Simulation summary

Task: estimate the r2SCAN + harmonic transition-state theory result for interstitial B (B$_\text{i}$) diffusion in Ta$_{2}$C (P$\bar{3}$m1, no. 164) (in the fastest direction, within the (001) plane, under 1 bar each of B2H6 and H2, as if the solution stayed dilute and no compound formed) (remark: not checked against measurements; one saddle of the network is mostly a move of host atoms, with an assumed prefactor; a lower path may have been missed; beyond the dilute limit, so only a formal value).
Answer: log10 of the permeability in atoms/(m s) (100 °C) -25.3, log10 of the permeability in atoms/(m s) (400 °C) -1.6 and log10 of the permeability in atoms/(m s) (800 °C) 9.5

Task: estimate the PBEsol ΔSCF on r2SCAN+rVV10 geometries result for a surface Ir atom (bonded to 9 Ir, and to Cl of the adsorbate; level with the adsorbate-free surface's top heavy atom; one of 6 alike) beside the adsorbed product of the step MoCl4* → MoCl3* + Cl* (earlier: MoCl5 dissociates at its bond to Cl) on adsorbate-free Ir (111) facet (coverage 0.98 per nm²) (remark: its lab check passed, but had no case like this; the product may have lower forms).
Answer: core-level Ir 4f7/2 binding energy (from the Fermi level, calibrated to one measured line) 60.52 eV and core-level Ir 4f7/2 binding-energy shift (relative to the substrate's own line) -0.29 eV

Q: What does r²SCAN give for a C-for-O substitution neighboring an O vacancy defect (C$_\text{O}$–Vac$_\text{O}$) in o-HfO$_{2}$ (Pca2$_{1}$, no. 29) (charge +3, at a 3-fold site of O and a 4-fold site of O, C1 symmetry, atom: the defect's C, with 1 O and 3 Hf as neighbours)?
A: The single-atom (Einstein) wavenumber (stiffest axis, with all other atoms held) is 877 cm-1, the single-atom (Einstein) wavenumber (middle axis, with all other atoms held) is 458 cm-1 and the single-atom (Einstein) wavenumber (softest axis, with all other atoms held) is 335 cm-1.

Q: What does rev-vdW-DF2 give for the reaction ZrCp2Cl2(g) + 2 SiH4(g) → ZrSi2(s) + 2 CpH(g) + 2 H2(g) + 2 HCl(g) (remark: this method missed its lab check, putting depositions too far uphill)?
A: The electronic reaction energy is 3.02 eV, the reaction free energy with each gas at 1 bar (200 °C) is 1.10 eV, the reaction free energy with each gas at 1 bar (300 °C) is 0.71 eV and the reaction free energy with each gas at 1 bar (400 °C) is 0.32 eV.

Task: estimate the LAK with a full core hole on r2SCAN geometries result for an O atom (neighbours Ga at 1.84 Å (which has 4 O), Zn at 1.94 Å (4 O), Zn at 1.97 Å (4 O), In at 2.52 Å (6 O)) in amorphous InGaZnO4 (cooled at 270 K/ps) (defect-free, quenched sample 5, 1 eV broadening, energy scale calibrated to ZnO's measured peak) (remark: such values missed their lab check; a learned potential made the glass).
Answer: onset of the O K-edge absorption (where the cross-section reaches 0.25 Mb) 532.48 eV, centroid of the O K-edge absorption (over 528 to 548 eV) 538.31 eV, peak energy of the O K-edge absorption (1st of 2 peaks) 535.0 eV and peak energy of the O K-edge absorption (2nd of 2 peaks) 545.2 eV

Q: What does r2SCAN+rVV10 give for polar Pca2₁ ZrO$_{2}$ containing Be on 3.12% of cation sites together with compensating O-site vacancies on 1.56% of O sites (clamped to the polar phase's (001) plane at -2% biaxial strain, in its own lowest orientation, one quasi-random Zr31BeO63 cell) (remark: not checked against measurements)?
A: The energy relative to the polar Pca21 film is -20.4 meV per formula unit.

Task: estimate the r2SCAN + transition-state theory with a kT/h prefactor result for a regular O atom near the interface of Al2O3 on cation-terminated In0.5Ga0.5As(001) (1.5 Å into the amorphous Al2O3 from interface 2, the lower cation-terminated (001) face of In0.5Ga0.5As against Al2O3, total charge +1, reaction: H in a bond of the channel → H on the interface's O) (remark: one path at one site in one model; the bonds that change differ from those named; the products have a lower arrangement; not checked against measurements).
Answer: log10 of the zero-point-corrected reverse rate per second (at 125 °C) -4.2 and log10 of the zero-point-corrected reverse rate per second (at 400 °C) 3.0

Task: estimate the ωB97M-V/SMD//B3LYP-D4 with no outer waters result for the ligand substitution reaction [Ga(NH$_{2}$OH)$_{2}$(H$_{2}$O)$_{4}$]³⁺ + NH$_{2}$OH → [Ga(NH$_{2}$OH)$_{3}$(H$_{2}$O)$_{3}$]³⁺ + H$_{2}$O in water (ligand, in any protonation state: hydroxylamine) (remark: this method missed its lab check; the method's mean absolute error on like measurements is 9.3 log units).
Answer: log10 of the binding constant at 25 °C 4.5 and standard Gibbs energy of reaction at 25 °C -25.9 kJ/mol

Q: What does DD-RSH-CAM give for Gd on Y's site in YAG (Y3Al5O12) (Ia-3d) (remark: a further charge may be stable)?
A: The only stable charge is 0.00 e.

Q: What does LDA give for Mg-Zr co-doped wurtzite GaN with 16.7% Mg and 16.7% Zr on the cation sites ((0001) film at +2% biaxial strain, one quasi-random Ga32Mg8Zr8N48 cell, uniform polarization reversal through the layered hexagonal structure) (remark: the same calculation in r2SCAN+rVV10 missed its lab check; real films switch at far lower fields)?
A: The intrinsic coercive field from the path's steepest slope (forward) is 20.3 MV/cm and the intrinsic coercive field from the path's steepest slope (backward) is 20.3 MV/cm.

Task: estimate the LAK on r2SCAN geometries result for Zn2SnO4 (P4122) with Sb on 12.5% of the Sn sites (1.5×10²¹ cm⁻³) (periodic array of neutral dopants, at the undoped r2SCAN lattice, no spin-orbit coupling) (remark: not checked against measurements).
Answer: dopant scattering potential for electrons (rms matrix element times cell volume, between states 0.81 Å⁻¹ apart and 1.69 eV from the band edge) 67 eV Å³

Task: estimate the HSE06 result for phosphorus substituting for silicon with added hydrogen close to the interface between Al$_{2}$O$_{3}$ and Si(001) (3.2 Å into the Si from interface 1, the upper (001) face of Si against Al2O3) (remark: one site in one model).
Answer: net spin moment (charge state +1) 1 μB and largest Hirshfeld spin of one atom, on P (charge state +1) 0.30 μB

Q: What does a mean-field microkinetic model on rev-vdW-DF2 (worse than guessing on published processes) give for thermal ALD of Co films on the (0001) surface of Co with CpCo(CO)2 as precursor and O$_{3}$ as coreactant (doses: 10 Pa for 2 s then 100 Pa for 10 s, with 5 s purges) (remark: this model missed its lab check; the growth of metal is probably false, as such processes give oxides; may miss an oxide, with no Hubbard U; the model has no sink for the precursor's carbon, so any that stays limits growth; no growth of Co, with solid Co3O4 favoured; that may be false, as this functional puts deposition too far uphill)?
A: The net Co growth per cycle (100 °C) is 0.00 atoms/nm².

Task: estimate the rev-vdW-DF2 result for NH$_{3}$ on the Ru(10$\bar{1}$5) surface at a trimethylenemethane precoverage of 2.2 nm⁻² (1.35 nm² cell, tmm: trimethylenemethane) (remark: the layer rearranges into a lower form than its reference; the layer has a lower arrangement that the search missed; the search may have missed a lower arrangement of the layer).
Answer: shortest bond from adsorbate N to surface Ru 2.21 Å and longest N-H bond length within the adsorbate 1.03 Å

Q: What does binary-encounter-Bethe (BEB) theory on G0W0 levels//ωB97X-D3(BJ) give for gaseous GaMe2Ph (name: dimethyl(phenyl)gallium) (remark: not checked against measurements)?
A: The total electron-impact ionization cross section at 10 eV is 0.371 Å², the total electron-impact ionization cross section at 12 eV is 1.58 Å², the total electron-impact ionization cross section at 15 eV is 4.22 Å², the total electron-impact ionization cross section at 20 eV is 9.59 Å², the total electron-impact ionization cross section at 30 eV is 17.1 Å² and the total electron-impact ionization cross section at 50 eV is 23.0 Å².

Task: estimate the optB88-vdW//rev-vdW-DF2 result for the reaction Rh(C2H4)2(Cp)* → Rh(C2H4)2* + (Cp)* on Rh(111) precovered with 10.2 O per nm² (1.57 nm² cell) (remark: the same calculation in rev-vdW-DF2 missed its lab check on clean surfaces' barriers; the barrier may be too high, as the path starts above the reactants' lowest state; the clean surface's value is doubtful; DFT didn't follow the whole path; it binds differently on the clean surface).
Answer: energy of the transition state less that on the clean surface, both relative to the gas 0.89 eV

Task: estimate the optB88-vdW//rev-vdW-DF2 result for the reaction 2/3 Rh(s) + Rh(hfac)(CO)2(g) → 5/3 RhF3(s) + 5 C(s) + 2 CO2(g) + HF(g) (hfac: hexafluoroacetylacetonate) (remark: this method missed its lab check, putting depositions too far uphill).
Answer: electronic reaction energy -2.96 eV, reaction free energy with each gas at 1 bar (200 °C) -3.85 eV, reaction free energy with each gas at 1 bar (300 °C) -4.02 eV and reaction free energy with each gas at 1 bar (400 °C) -4.18 eV

Task: estimate the optB88-vdW//rev-vdW-DF2 result for SiHCl$_{3}$* dissociation to SiHCl$_{2}$* + Cl* on the (112) face of Si-terminated tetragonal WSi$_{2}$ carrying 4.8 CH$_{3}$ per nm² (1.24 nm² cell) (remark: the same calculation in rev-vdW-DF2 missed its lab check on clean surfaces' barriers; the barrier may be too high, as the path starts above the reactants' lowest state; the layer rearranges into a higher form than its reference, and a lower one may exist).
Answer: activation barrier from the adsorbed reactant 1.59 eV, energy of the transition state relative to the gas-phase reactant 1.21 eV and energy of the transition state less that on the clean surface, both relative to the gas 1.15 eV

Task: estimate the HSE06 result for a N-for-O substitution neighboring an Al vacancy defect (N$_\text{O}$–Vac$_\text{Al}$) in theta-Al$_{2}$O$_{3}$ (charge -3, spin 1/2, on the Al site with 4 O at a mean 1.77 Å and the O site with 3 Al at a mean 1.83 Å, about Cs symmetry, nucleus: Al with 5 O at 1.87 to 2.06 Å and 1 N at 1.92 Å, 1.92 Å from the atom with the most spin, mean of 2 alike).
Answer: quadrupole coupling eQVzz/h of ²⁷Al -6.94 MHz, field-gradient asymmetry η 0.38, net spin on the atom (in its Voronoi cell) 0.001 electrons, net s spin on the atom (in its PAW sphere) -0.003 electrons, net p spin on the atom (in its PAW sphere) -0.002 electrons and net d spin on the atom (in its PAW sphere) 0.003 electrons

Task: estimate the r2SCAN-D4/SMD//B3LYP-D4 result for H$_{3}$PO$_{4}$-mediated Si–O bond scission in the SiO$_{2}$ model cluster Si(OSiH$_{3}$)(OH)$_{2}$-OSiH$_{3}$ in water (no further explicit waters, etchant at 1 mol/L, associative path) (remark: this method missed its lab check).
Answer: Gibbs energy barrier at 25 °C (largest rise from the reactants or any minimum reached first) 72.6 kJ/mol and log10 of the Eyring rate per bond in s⁻¹ (25 °C, 1 mol/L of etchant) 0.1

Q: What does r²SCAN give for an O atom (bonded to 3 Ga and 1 Zn; to 3 Ga without the defect; 3.04 Å from the defect) at interstitial H (charge -1; as H on metal; nearest metals Ga at 1.5 Å, Ga at 2.6 Å, Ga at 2.6 Å, In at 2.9 Å and Zn at 3.2 Å) in amorphous In-Ga-Zn oxide (In:Ga:Zn = 1:4:1) (remark: such values missed their lab check; a learned potential made the glass; usually not the lowest form at this charge; includes a lasting rearrangement of the glass)?
A: The quadrupole coupling C_Q of ¹⁷O is 4.47 MHz and the field-gradient asymmetry η is 0.33.

Task: estimate the r2SCAN+rVV10 result for the reaction Si-O + HBr → Si-Br + H-O of one molecule with one Si-O bond in amorphous silicon oxycarbide with 9% C and no H (modelled as Si42C10O64) (at one 1.67 Å bond picked for a low product, with the attacked Si bonded to 4 O, and the leaving O to 2 Si at an angle of 133° to the bond) (remark: not checked against measurements; the glass is a bond-switching model).
Answer: energy of the molecule beside the bond before it reacts (relative to the free gas and the empty glass) -0.54 eV

Q: What does r2SCAN with semicore states give for a Zn atom (bonded to 4 O at 1.87 to 2.03 Å) in amorphous ternary oxide containing gallium and zinc in a mole ratio of 1 to 1 (defect-free, quenched sample 6) (remark: such values missed their lab check; a learned potential made the glass)?
A: The quadrupole coupling C_Q of ⁶⁷Zn is -23.3 MHz.

Task: estimate the HSE06 result for a N-for-O substitution neighboring a Ta-for-Zr substitution (N$_\text{O}$–Ta$_\text{Zr}$) in monoclinic ZrO$_{2}$ (P2$_{1}$/c, no. 14) (charge +1, spin 1/2, on the O site with 3 Zr at a mean 2.09 Å, about C1 symmetry, nucleus: Zr with 6 O at 2.06 to 2.25 Å and 1 N at 2.18 Å, 2.18 Å from the atom with the most spin) (remark: not checked against measurements; this charge is never the stable one).
Answer: quadrupole coupling eQVzz/h of ⁹¹Zr -24.9 MHz and field-gradient asymmetry η 0.21